First-principles data

According to HSE06 + SOC, CB electrons in tetragonal WO₃ (space group P4/ncc) has a highest power factor over relaxation time (300 K) of 15 ×10¹⁰ W/(m K² s), a highest power factor over relaxation time (600 K) of 28 ×10¹⁰ W/(m K² s) and a highest power factor over relaxation time (900 K) of 41 ×10¹⁰ W/(m K² s).

At the r2SCAN level, cubic Ca₂AuAs (space group Fm3̄m) shows a vibrational free energy (50 K) of 20 meV/atom, a vibrational free energy (100 K) of 13 meV/atom, a vibrational free energy (200 K) of -14 meV/atom, a vibrational free energy (298 K) of -54 meV/atom, a vibrational free energy (600 K) of -218 meV/atom and a vibrational free energy (1000 K) of -497 meV/atom.

According to r2SCAN+U, rhombohedral CoIrF₆ (space group R3̄) has a vibrational free energy (50 K) of 55 meV/atom, a vibrational free energy (100 K) of 53 meV/atom, a vibrational free energy (200 K) of 41 meV/atom, a vibrational free energy (298 K) of 21 meV/atom, a vibrational free energy (600 K) of -79 meV/atom and a vibrational free energy (1000 K) of -268 meV/atom.

At the r2SCAN+rVV10 and r2SCAN level, tetragonal AgAlSiSe₄ (space group I4̄) (remark: signs depend on the cell's orientation) shows a piezoelectric strain coefficient (d14) of -6.6 pC/N, a piezoelectric strain coefficient (d15) of -4.8 pC/N, a piezoelectric strain coefficient (d31) of 0.8 pC/N and a piezoelectric strain coefficient (d36) of -8.3 pC/N.